Computed values

Ta5VC3 (P3m1, No. 156), neutral point defect Va_Ta (site 3 of 5), 36-site supercell, all Δμ = 0 relative to the elemental phases
functional: r2SCAN+SOC
remark: doubtful: it includes the strain energy of another functional's geometry
formation energy E_f: 5.05 eV

LaPSe (Pnma)
functional: PET-OMAD-S (machine-learned potential)
ΔHf: -1.42 eV atom⁻¹

La2S2Po (P-3m1, No. 164)
functional: SOGGA
bulk modulus: 58 GPa

Zr2AuAg (P4mm), (110) surface, 9.8 Å film
functional: PET-OMAD-S (machine-learned potential)
surface energy γ: 1.54 J/m²

TlSe-type InGaTe2 (I4/mcm)
functional: B3PW91
computed largest gap near EF: 0.788 eV
computed HOMO-LUMO gap: 0.788 eV

ordered Hf0.5Ti0.5TaGe(100) slab (I4mm, No. 107), film 7.6 angstroms in thickness
functional: DFT-PBEsol
vacuum work function: 4.24 eV

CoSnF6(10-10) slab (R-3, No. 148), film 6.0 angstroms in thickness
functional: HSE12
conduction band minimum below the vacuum level: 4.82 eV

ZrNiGe (P63mc, No. 186)
functional: PET-OMat-S (machine-learned potential)
ΔHf: -0.78 eV atom⁻¹